Calculated properties

According to r2SCAN+rVV10, the etch step (*Si)3Si• + COF2(g) → (*Si)3SiF + COF(g) (the dangling bond taking F from COF2) on Si(111), with one H on each top Si atom (1.15 nm² cell) has a zero-point vibrational energy (ZPVE) correction to the barrier height from the adsorbed state of -0.08 eV, a ΔE_ZPE of the transition state vs. separated reactants of -0.07 eV, a zero-point energy term in the adsorption energy of the pre-reaction complex of 0.01 eV and a zero-point energy correction to the reaction energy from separated reactants to separated products of -0.08 eV.